Compound & Space group & System & Theory & Remark & Result \\
\hline
bixbyite Y$_2$O$_3$ & - & Ni replacing Y (NiY), charge 0, spin 1/2, on the Y site with 6 O at a mean 2.28 Å, about Ci symmetry, nucleus: Ni with 4 O at 2.00 Å, part of the defect and with the most spin & PBEsol on HSE06 geometries & not checked against measurements & ⁶¹Ni quadrupole coupling constant -25.4 MHz \\
sinoite (Si$_2$N$_2$O) & - & Ni replacing Si (NiSi), charge +1, spin 5/2, about C1 symmetry, nucleus: Ni with 1 O at 1.75 Å and 3 N at 1.85 to 1.89 Å, part of the defect and with the most spin & HSE06 & not checked against measurements; the sign means little, as η is near 1 & ⁶¹Ni quadrupole coupling constant -15.3 MHz; asymmetry of the EFG tensor 0.96 \\
cubic C & Fd$\bar{3}$m, #227 & substitutional Ni impurity (NiC), charge -2, spin 1, about C3v symmetry, nucleus: Ni with 4 C at 1.77 to 1.78 Å, part of the defect and with the most spin & DD-PBE0 on HSE06 geometries & not checked against measurements & ⁶¹Ni quadrupole coupling constant -77.4 MHz \\
Si & - & substitutional Ga impurity neighboring Ni at an interstitial site (Ga$_{\mathrm{Si}}$–Ni$_{\mathrm{i}}$), charge 0, spin 1/2, about Cs symmetry, nucleus: Ni with 5 Si at 2.31 to 2.36 Å and 1 Ga at 2.37 Å, part of the defect and with the most spin & r2SCAN on HSE06 geometries & not checked against measurements & ⁶¹Ni quadrupole coupling constant -5.40 MHz \\